DFT results

At the rev-vdW-DF2 level, CH₃OH on O-precovered Ru(0001) (9.8 O/nm²) (1.02 nm² surface supercell) shows a Bader net charge Q_ads of 0.12 e, a change in surface work function after adsorption of -0.89 eV and a highest harmonic wavenumber of the adsorbate of 3441 cm-1. According to r2SCAN+rVV10, Ta(NtBu)(NEt2)3 adsorbed on bare Al(111) (adsorbed without dissociation, 0.69/nm²) (remark: partly dissociated, with a bond stretched by over 18%; some Bader basins are ill defined) has a sum of the net atomic Bader charges over the adsorbate of -0.82 e.